Computed values

formula  space group  functional  result  measured
Tl3(CO3)F  P63/m  r²SCAN  theoretical density 7.82 g cm⁻³; energy relative to competing phases 6 meV/atom; cohesive energy (E_coh) 4.29 eV/atom  -
orthorhombic ZnSiN2  Pna21  r²SCAN+rVV10  theoretical density 4.94 g cm⁻³; energy relative to competing phases -212 meV/atom; cohesive energy (E_coh) 5.05 eV/atom  -
PaOBr3  C2/m  r²SCAN+rVV10  theoretical density 5.62 g cm⁻³; energy relative to competing phases -34 meV/atom; cohesive energy (E_coh) 5.10 eV/atom  -
Pt2Zn3Al  Cmmm  r²SCAN  theoretical density 9.73 g cm⁻³; cohesive energy (E_coh) 3.80 eV/atom; DOS at E_F 0.228 per eV per atom  -
VMoReB6  P3m1  r²SCAN  theoretical density 8.33 g cm⁻³; energy relative to competing phases 38 meV/atom; cohesive energy (E_coh) 6.63 eV/atom; DOS at E_F 0.28 per eV per atom  -
Rb2HgF4  I4/mmm  r²SCAN  theoretical density 5.15 g cm⁻³; cohesive energy (E_coh) 3.16 eV/atom  -
double perovskite La2NiRuO6  -  r²SCAN  theoretical density 7.23 g cm⁻³; energy relative to competing phases -24 meV/atom; cohesive energy (E_coh) 6.10 eV/atom  -
KLiMnTe2  I-4m2  r²SCAN+rVV10  theoretical density 4.09 g cm⁻³; energy relative to competing phases -12 meV/atom; cohesive energy (E_coh) 3.23 eV/atom  -
Zr3TaOs3Si2  P-62m  r²SCAN  theoretical density 11.75 g cm⁻³; energy relative to competing phases 65 meV/atom; cohesive energy (E_coh) 7.24 eV/atom; DOS at E_F 0.62 per eV per atom  -
Ar2P2S5  I-4  r²SCAN+rVV10  theoretical density 1.93 g cm⁻³; cohesive energy (E_coh) 2.67 eV/atom  -
MgMn2ZnGe2  P4mm  r²SCAN  theoretical density 5.73 g cm⁻³; energy relative to competing phases 41 meV/atom; cohesive energy (E_coh) 3.07 eV/atom; DOS at E_F 0.38 per eV per atom  -
KHSO4·H2O  P1  r²SCAN+rVV10  theoretical density 2.04 g cm⁻³; energy relative to competing phases 39 meV/atom; cohesive energy (E_coh) 4.00 eV/atom  -
cubic SrF2  Fm-3m  r²SCAN  theoretical density 4.30 g cm⁻³; energy relative to competing phases -872 meV/atom; cohesive energy (E_coh) 5.42 eV/atom  density = 4.24 g/cm³ (fluorite), cohesive energy = 1534 kJ/mol, or 5.3 eV per atom (atomization energy of the solid, per formula unit)
PrFeB4  Cmmm  PBE  theoretical density 6.44 g cm⁻³; energy relative to competing phases 77 meV/atom; DOS at E_F 0.32 per eV per atom  -
KReBr4Cl2  C2/c  r²SCAN  theoretical density 4.35 g cm⁻³; energy relative to competing phases 15 meV/atom; cohesive energy (E_coh) 2.98 eV/atom; DOS at E_F 0.35 per eV per atom  -
Li3VS4  P-43m  PBE  theoretical density 1.56 g cm⁻³; energy relative to competing phases -30 meV/atom; cohesive energy (E_coh) 3.94 eV/atom  -
GeAsTe  R3m  r²SCAN+D4  theoretical density 5.68 g cm⁻³; DOS at E_F 0.12 per eV per atom  -
K2Zn2W3O12  R3  r²SCAN  theoretical density 5.20 g cm⁻³; cohesive energy (E_coh) 5.47 eV/atom  -
CsZn3AlSe5  P2221  r²SCAN+rVV10  theoretical density 4.95 g cm⁻³; energy relative to competing phases 51 meV/atom; cohesive energy (E_coh) 3.31 eV/atom  -
LiLa2VO6  R-3  r²SCAN  theoretical density 6.20 g cm⁻³; energy relative to competing phases 57 meV/atom; cohesive energy (E_coh) 6.31 eV/atom  -
Sr2MnGaO5  Ima2  r²SCAN+U  theoretical density 5.25 g cm⁻³  -
Fe3Se4  C2/m  r²SCAN  theoretical density 5.69 g cm⁻³; cohesive energy (E_coh) 3.77 eV/atom; DOS at E_F 0.43 per eV per atom  density = 6.52 g/cm³ (monoclinic, pseudo NiAs type, powder, 293 K, X-ray density from cell, neutron diffraction)
CsBaI3  Pnma  PBE  theoretical density 3.80 g cm⁻³; energy relative to competing phases -1 meV/atom; cohesive energy (E_coh) 3.03 eV/atom  CsBaI3 (phase not stated): density = 4.8 g/cm³ (single crystal, Eu-doped)
YMnZn  P-62m  r²SCAN  theoretical density 5.62 g cm⁻³; cohesive energy (E_coh) 3.17 eV/atom; DOS at E_F 0.74 per eV per atom  -